HSE06//r2SCAN+rVV10 run on rearranged form of bare monoclinic ZrO2(001), after replacing 11.2 O per nm² by S, 1.07 nm² surface cell (remark: a rebuilt layer, which a real surface needn't reach) finished: highest occupied level of the slab's upper half (relative to vacuum) = -7.50 eV, lowest unoccupied level of the slab's upper half (relative to vacuum) = -5.14 eV
r2SCAN+rVV10 run on initially bare diamond(100), with symmetric dimers (2×1), after adsorbing 4.0 HCl per nm², 1.01 nm² surface cell (remark: r2SCAN+rVV10's magnetism here may be an artefact; this method missed its lab check on level shifts) finished: highest occupied level of the slab's upper half (relative to vacuum) = -6.24 eV, lowest unoccupied level of the slab's upper half (relative to vacuum) = -3.72 eV